Simulation summary

PET-OMAD-S (machine-learned potential) predicts that calcium trisulfide (CaS<sub>3</sub>) (space group Aea2) (remark: without LO-TO splitting) has a highest zone-center phonon frequency of 476 cm⁻¹. r2SCAN+D3(BJ) gives ZrSe3 (space group P21/m) (-3% biaxial strain in the (001) plane) a lowest optical phonon at the zone centre (negative if imaginary) of 41.83 cm⁻¹. r2SCAN-L gives HfTiSe<sub>2</sub>Te<sub>2</sub> (space group P2/m) (under uniaxial strain of +2% in the [010] direction, other dimensions fixed) a density of states within about 0.2 eV of the Fermi level of 0.236 states/eV per atom. optPBE-vdW predicts that In<sub>4</sub>AlN<sub>5</sub> (space group R3m) (-4.5% axial strain in the [1-100] direction) has an energy relative to the unstrained cell of 14.43 meV/atom and a uniaxial stress, positive in tension of -6.390 GPa. TM gives La<sub>6</sub>As<sub>2</sub>SbBiP<sub>2</sub> (space group C2/m) a calculated band gap of 0.00 eV. rev-vdW-DF2 gives LaRu<sub>2</sub>SiAs (space group I4mm) (6 GPa) a volume of 17.6 Å³ per atom. AM05 predicts that Ti<sub>4</sub>GaB<sub>2</sub>S (space group P-6m2) has a formation energy of -0.77 eV per atom. PBEsol gives LaYO<sub>2</sub> (space group R-3m) (4.5 GPa) a lowest optical phonon at the zone centre (negative if imaginary) of 91.28 cm⁻¹. HSE06 predicts that NbCo<sub>3</sub>Al<sub>2</sub> (space group P4/mmm) has a bulk modulus of 214 GPa. optB88-vdW predicts that Sr<sub>4</sub>SeSBr<sub>4</sub> (space group C2/m) has a hole mass (harmonic mean over directions) of 0.813 m_e, a shear modulus (Hill average) of 12.94 GPa, a Young's modulus (Hill average) of 32.94 GPa, a highest zone-centre vibration of the computed cell of 208.1 cm⁻¹ and a Poisson's ratio (Hill average) of 0.273. r2SCAN predicts that Ba<sub>2</sub>SiGe (space group Amm2) (remark: doubtful) has an electron-phonon coupling constant λ of 0.165 and an electrons' mean free path at 300 K of 10.86 nm. PBEsol+DMFT gives YNiAl<sub>5</sub> (space group P4/mmm) a largest lasting moment of a d shell in the paramagnet of 0.037 μB, a largest instantaneous moment of a d shell of 0.962 μB and a mass enhancement of the quasiparticles of 1.029. r2SCAN gives WIr<sub>2</sub>Ni (space group I4/mmm) a volume of 13.7 Å³ per atom. rVV10 predicts that TlGaSSe (space group R3m) has a volume of 26.8 Å³ per atom. PBEsol predicts that In<sub>3</sub>NPAs (space group Cm) has a volume of 22.4 Å³ per atom. PBEsol gives CGe4Si (space group P3m1) a volume of 18.6 Å³ per atom. PBEsol predicts that Sc5AuS8 (space group F-43m) has an elastic constant C44 of 26.09 GPa, a Poisson's ratio (Hill average) of 0.385, a longitudinal speed of sound in a polycrystal of 5.398 km/s, a transverse speed of sound in a polycrystal of 2.333 km/s and an elastic Debye temperature of 283.5 K. rigid-ion Morse (force field) predicts that Sr<sub>3</sub>CaSiGeO<sub>8</sub> (space group C2) has a transverse speed of sound in a polycrystal of 2.599 km/s and an elastic Debye temperature of 348.0 K. LDA predicts that MgRh<sub>2</sub>NiC (space group P4/mmm) has a density of states within about 0.2 eV of the Fermi level of 0.280 states/eV per atom, a shear modulus (Hill average) of 104.8 GPa, a Young's modulus (Hill average) of 272.5 GPa, an elastic constant C11 of 450.5 GPa, an elastic constant C12 of 135.3 GPa and an elastic constant C13 of 126.6 GPa. MS0 gives Be3Hg2ZnSe6 (space group P3m1) a calculated band gap of 0.28 eV. PET-OMat-S (machine-learned potential) predicts that Al<sub>6</sub>N<sub>5</sub>As (space group P31m) has an elastic constant C44 of 88.15 GPa, a Poisson's ratio (Hill average) of 0.253, a longitudinal speed of sound in a polycrystal of 8.905 km/s, a transverse speed of sound in a polycrystal of 5.118 km/s and an elastic Debye temperature of 735.5 K. WC+SOC gives LiSrZrAu (space group F-43m) a density of states within about 0.2 eV of the Fermi level of 1.065 states/eV per atom and a mean Fermi velocity of 1.798 10⁵ m/s. rVV10 gives SnPt<sub>2</sub>S<sub>2</sub>TeSe<sub>3</sub> (space group Cm) a volume of 23.2 Å³ per atom. LDA predicts that Mg5S3Se2 (space group I-4m2) has a mean electron effective mass of 0.22 electron masses.